DFT results

| compound | symmetry | functional | result |
|---|---|---|---|
| HfSe2I2 | C2/m | DFT-r2SCAN | high-frequency relative permittivity 5.89 |
| Sr2SnI6 | R-3m | DFT-r2SCAN | high-frequency relative permittivity 4.20 |
| K3Ag2Cl5 | Imm2 | DFT-r2SCAN | high-frequency relative permittivity 2.89 |
| RbB2F7 | P1 | DFT-r2SCAN | high-frequency relative permittivity 1.74; lowest optical phonon frequency at Γ 36 cm^-1; wavenumber of the highest vibrational mode at the Brillouin zone center with TO–LO splitting 1327 cm^-1 |